Simulation summary

CsRbCd2OSe2 [P-1]
functional: HSE06
mixing energy relative to Cs2Cd2OSe2 and Rb2Cd2OSe2 in the C2/m structure: 1.888 meV/atom